Computed values

Ga5Sr (P6/mmm), (11-20)-oriented surface, 11.4 Å slab
functional: optB88-vdW
remark: doubtful
DOS within ~0.2 eV of EF: 0.510 states/eV per atom

Si6TiV2 (C222), (001)-oriented surface, 19.1 Å slab
functional: DFT-r2SCAN
DOS within ~0.2 eV of EF: 0.485 states/eV per atom

Al4Cu3 (R3m)
functional: DFT-HSE06
DOS within ~0.2 eV of EF: 0.252 states/eV per atom

SrMg2Zn2In2 (R-3m), (11-20) surface, 4.6 Å film
functional: DFT-PBEsol
remark: doubtful
DOS within ~0.2 eV of EF: 0.646 states/eV per atom

C6Hf2Nb3Ti (C2/m), (100)-oriented surface, 14.3 Å slab
functional: DFT-HSE06
remark: doubtful
DOS within ~0.2 eV of EF: 0.255 states/eV per atom

SrPdAuSn2 (P4/nmm), (100) surface, 4.7 Å film
functional: DFT (LDA)
remark: doubtful
DOS within ~0.2 eV of EF: 0.682 states/eV per atom

Au5Zn2 (C2/c), (001)-oriented surface, 11.0 Å slab
functional: vdW-DF2
DOS within ~0.2 eV of EF: 0.284 states/eV per atom

NbRh, thin film exposing the (101) face, thickness ~11 Å, Ta replacing the outermost Nb atoms
functional: DFT-PBEsol
DOS within ~0.2 eV of EF: 0.658 states/eV per atom

MoPt4 (I4/mmm)
functional: DFT-HSE06
DOS within ~0.2 eV of EF: 0.643 states/eV per atom

CuNiPtTa (I-4m2), (100)-oriented surface, 3.8 Å slab
functional: DFT-r2SCAN
DOS within ~0.2 eV of EF: 0.398 states/eV per atom

ordered Hf0.5Ti0.5Pd2Al (P-6m2), (11-20)-oriented surface, 4.2 Å slab
functional: HISS
DOS within ~0.2 eV of EF: 0.558 states/eV per atom

Al3Co2Fe (P4/mmm), (110)-oriented surface, 4.0 Å slab
functional: DFT-HSE06
DOS within ~0.2 eV of EF: 0.238 states/eV per atom
electron spin polarization in an energy window around EF: 19.05 %
largest local magnetic moment (spin contribution): 2.860 Bohr magnetons